Mg₂B₃ [C2/m]; hybrid DFT (HSE06); mean density of states in a window of roughly ±0.2 eV centred on EF: 0.241 states/eV per atom
Nb₂AlN [P6₃/mmc], biaxially strained by -1.2% in the (101̄0) plane; BEEF-vdW; mean density of states in a window of roughly ±0.2 eV centred on EF: 0.276 states/eV per atom
ZrMo₂Mn [F4̄3m], with the lattice vectors of TiMo₂Mn; AM05; mean density of states in a window of roughly ±0.2 eV centred on EF: 0.713 states/eV per atom; ⟨vF⟩: 4.301 10⁵ m/s; largest single-site spin moment (m_max): 0.000 Bohr magnetons
LaPtPdIn [P63mc]; MS-PBEl; mean density of states in a window of roughly ±0.2 eV centred on EF: 0.512 states/eV per atom
Sr₂AgPd₃Al₄ [P4̄m2]; hybrid DFT (HSE06); mean density of states in a window of roughly ±0.2 eV centred on EF: 0.396 states/eV per atom
NiGe [C2/m], +0.5% biaxial strain in the (001) plane; r2SCAN+rVV10; mean density of states in a window of roughly ±0.2 eV centred on EF: 0.362 states/eV per atom; total energy per atom referenced to zero strain: 0.503 meV/atom; mean in-plane normal stress in the tension-positive convention: 1.347 GPa
CsRuO₃ [R3̄m]; DFT (r2SCAN); mean density of states in a window of roughly ±0.2 eV centred on EF: 0.475 states/eV per atom
TiPd2 [I4/mmm], at 20 GPa; OFR2; mean density of states in a window of roughly ±0.2 eV centred on EF: 0.606 states/eV per atom; ⟨vF⟩: 3.623 10⁵ m/s
MnAgCuAl [F4̄3m], biaxially strained by -1% in the (001) plane; DFT (PBEsol); mean density of states in a window of roughly ±0.2 eV centred on EF: 0.341 states/eV per atom; ⟨vF⟩: 7.644 10⁵ m/s; DOS spin polarization near EF: -7.84 %; largest single-site spin moment (m_max): 3.530 Bohr magnetons; E_MAE (easy axis > 0): -0.002 meV/atom; MAE density (easy axis if positive): -0.025 MJ/m³
Ni₂AsI [R3m]; rev-vdW-DF2; mean density of states in a window of roughly ±0.2 eV centred on EF: 1.110 states/eV per atom; ⟨vF⟩: 2.612 10⁵ m/s
ZrVCu2Ge4 [P4mm]; hybrid DFT (HSE06); mean density of states in a window of roughly ±0.2 eV centred on EF: 0.145 states/eV per atom
Fe₆CN₂ [P3̄1m], under 15 GPa; SOGGA; mean density of states in a window of roughly ±0.2 eV centred on EF: 1.072 states/eV per atom; DOS spin polarization near EF: -40.42 %; largest single-site spin moment (m_max): 1.221 Bohr magnetons